Computed values

We ran SCAN on In4NPAs2 (space group No. 6) (Pm order with 46% unlike pairs) and found that its theoretical VBM–CBM gap is 0.00 eV.
We ran DFT (LDA) on ordered W0.5Mo0.5Se2 (space group No. 187) (-1% biaxial strain in the (0001) plane) and found that its conduction-band effective mass is 0.50 m_e.
We ran DFT (PBEsol) on CoCu (space group No. 129) and found that its bulk elastic modulus is 190 GPa.
When Ba4BiSb (space group Cmcm) is calculated with MACE-MPA-0 (machine-learned potential), the bulk elastic modulus is 22 GPa.
We ran RPBE+D3 on arsenenic acid (HAsO3) (space group No. 148) (remark: doubtful: it includes the strain energy of another functional's geometry) and found that its ΔEf is -0.71 eV/atom.
We ran HSEsol on ZnFeNiO4 (space group No. 74) (+1% biaxial strain in the (100) plane) and found that its largest local magnetic moment (spin contribution) is 1.867 μB.
We ran PBE+D3(BJ) on Cd3SSeTe (space group P3m1) (-3% biaxial strain in the (11-20) plane) and found that its theoretical VBM–CBM gap is 0.16 eV.
We ran MACE-MPA-0 (machine-learned potential) on Li2LaAl (space group No. 225) and found that its G_VRH is 32.54 GPa, its E_VRH is 80.38 GPa, its elastic stiffness constant C11 is 95.74 GPa, its elastic stiffness constant C12 is 27.99 GPa, its elastic stiffness constant C44 is 31.68 GPa and its Voigt-Reuss-Hill Poisson ratio ν_VRH is 0.235.